Calculated properties

Compound  Space group  Case  Method  Remark  Result
HfZrB4(11-20)  P6/mmm  t_film = 4.7 Å  WC  -  density of states within about 0.2 eV of the Fermi level 0.392 states/eV per atom
SrSc4Zn5  -  (110) surface slab, thickness: approx. 7 Å, indexing: ordered cell, substitution: Ca for outermost Sr  PBEsol  -  density of states within about 0.2 eV of the Fermi level 0.974 states/eV per atom
Ni2AuZn(100)  Pmmn  t_film = 6.4 Å  LDA  -  density of states within about 0.2 eV of the Fermi level 1.172 states/eV per atom
Fe3Ni(100)  Immm  t_film = 8.6 Å  PBEsol  -  density of states within about 0.2 eV of the Fermi level 1.043 states/eV per atom; spin polarisation near the Fermi level -65.23 %; largest spin moment on one atom 2.883 μB
MgScIr2Ga2(11-20)  P-3m1  t_film = 4.3 Å  PBEsol  doubtful  density of states within about 0.2 eV of the Fermi level 0.530 states/eV per atom
Ti2PtNi2(100)  P4/mbm  t_film = 10.1 Å  r²SCAN  -  density of states within about 0.2 eV of the Fermi level 0.659 states/eV per atom
CaYPt4In2  P-6m2  -  HSE06  -  density of states within about 0.2 eV of the Fermi level 0.368 states/eV per atom
U2SbAsSe2(010)  P21/m  t_film = 6.0 Å  LDA  -  density of states within about 0.2 eV of the Fermi level 2.614 states/eV per atom; spin polarisation near the Fermi level 95.71 %; largest spin moment on one atom 2.139 μB
Sc3Zn4Si2  P-62m  (10-10) surface, 16.7 Å film  SOGGA  -  density of states within about 0.2 eV of the Fermi level 0.393 states/eV per atom
Co2PdNi3(100)  C2/m  t_film = 8.2 Å  r²SCAN  -  density of states within about 0.2 eV of the Fermi level 0.997 states/eV per atom; spin polarisation near the Fermi level -68.02 %; largest spin moment on one atom 2.081 μB
TaPt8(110)  I4/mmm  t_film = 11.8 Å  HSE06  -  density of states within about 0.2 eV of the Fermi level 0.720 states/eV per atom
Ti3VC2Sb2  P3m1  -  r²SCAN  -  density of states within about 0.2 eV of the Fermi level 0.478 states/eV per atom
Pd8Al2Sb  C2/m  (100) surface, 13.2 Å film  optB88-vdW  -  density of states within about 0.2 eV of the Fermi level 0.403 states/eV per atom
Pd2Al  Pnma  (001) surface, 15.6 Å film  PBEsol  -  density of states within about 0.2 eV of the Fermi level 0.419 states/eV per atom
MgPd5Zn2(100)  I4/mmm  t_film = 10.2 Å  r²SCAN  -  density of states within about 0.2 eV of the Fermi level 0.202 states/eV per atom
CaAuBi(110)  F-43m  t_film = 4.8 Å  PBEsol  -  density of states within about 0.2 eV of the Fermi level 0.199 states/eV per atom